First-principles data

compound; symmetry; system; functional; remark; electron effective mass [electron masses]
HgInTeI; P3m1; biaxially strained by +1.6% in the (0001) plane; r2SCAN+D3(BJ); -; 0.14
YBr3; Pmmn; -; GGA-PBEsol; -; 0.82
α-GeS; -; -; optB88-vdW; doubtful: the differences between the cells may be largely numerical noise or rounding; 0.29
Ca3In4O9; R32; -; LAK; -; 0.33